First-principles data

Formula, Case, Theory, Remark, Result
a-In–Ga–Zn–O with cation ratio In:Ga:Zn = 1:3:6, "O atom (bonded to 2 Ga and 2 Zn; 3.35 Å from the defect) at interstitial H (charge +1; as a hydroxyl; nearest metals Zn at 2.4 Å, Zn at 2.4 Å, Zn at 2.6 Å, Ga at 2.8 Å and Zn at 2.8 Å)", LAK on r2SCAN geometries, such values missed their lab check; a learned potential made the glass; includes a lasting rearrangement of the glass, quadrupole coupling C_Q of ¹⁷O 2.58 MHz
amorphous Ga-Zn oxide (Ga:Zn = 1:5), "O atom (neighbours Ga at 1.87 Å (which has 4 O), Zn at 1.96 Å (4 O), Zn at 2.02 Å (3 O), Zn at 2.26 Å (4 O); 2.62 Å from the defect) at an O vacancy (charge 0; the missing O was bonded to 1 Ga and 2 Zn; nearest metals Ga at 1.5 Å, Zn at 1.5 Å, Zn at 1.8 Å, Ga at 3.1 Å and Zn at 3.2 Å)", LAK on r2SCAN geometries, such values missed their lab check; a learned potential made the glass, quadrupole coupling C_Q of ¹⁷O 3.09 MHz; field-gradient asymmetry η 0.20
F2/a-HfO2 (6.7 F nm⁻²), "coverage 0.84 per nm², reacted: split into 2 × F (on Hf), 1 F-F bond opened", rev-vdW-DF2//r2SCAN+rVV10, "not checked against measurements; one small patch, and a learned potential made the glass; the surface is metastable, as it has a lower form; other products may be lower", reactive adsorption energy from the gas (negative if exothermic) -3.61 eV
diffusion of Th along the Σ9 (114)[1-10] symmetric tilt grain boundary of fcc Ir, -, r2SCAN, this method missed its lab check, energy of the substitutional Th above the most stable state of Th there 0.03 eV; energy of the pair of substitutional Th and a vacancy on Ir sites above the most stable state of Th there 0.00 eV